{"formula": "Fr2Pt3O8", "sg": "No. 12", "xc": "r2SCAN meta-GGA", "total magnetic moment per atom [Bohr magnetons per atom]": 0.00}
{"formula": "TaVCoPt", "sg": "No. 47", "xc": "r2SCAN meta-GGA", "total magnetic moment per atom [Bohr magnetons per atom]": 0.00}
{"formula": "Ti2Ni9Ga", "sg": "No. 123", "xc": "r2SCAN meta-GGA", "total magnetic moment per atom [Bohr magnetons per atom]": 0.05}
{"formula": "Cr4Zn2CN", "sg": "No. 164", "xc": "r2SCAN meta-GGA", "total magnetic moment per atom [Bohr magnetons per atom]": 0.00}
{"formula": "Ra2FeTaO6", "sg": "No. 225", "xc": "r2SCAN+U", "total magnetic moment per atom [Bohr magnetons per atom]": 0.00}
{"formula": "CsVSeS2", "sg": "No. 2", "xc": "r2SCAN+rVV10", "total magnetic moment per atom [Bohr magnetons per atom]": 0.00}
{"formula": "V4MnNi15", "sg": "No. 123", "xc": "r2SCAN meta-GGA", "total magnetic moment per atom [Bohr magnetons per atom]": 0.37}
{"formula": "CsCuPaTe3", "sg": "No. 63", "xc": "r2SCAN+rVV10", "total magnetic moment per atom [Bohr magnetons per atom]": 0.00}
{"formula": "SrFe(SeO4)2", "sg": "P-1", "xc": "r2SCAN+U", "total magnetic moment per atom [Bohr magnetons per atom]": 0.33}
{"formula": "NaTl4Np3O12", "sg": "No. 229", "xc": "r2SCAN meta-GGA", "total magnetic moment per atom [Bohr magnetons per atom]": 0.00}
{"formula": "ordered RbMg0.5Zn1.5F6", "sg": "No. 166", "xc": "r2SCAN meta-GGA", "total magnetic moment per atom [Bohr magnetons per atom]": 0.11}
{"formula": "Zr4Co3Ir", "sg": "Pmmm", "xc": "r2SCAN meta-GGA", "total magnetic moment per atom [Bohr magnetons per atom]": 0.47}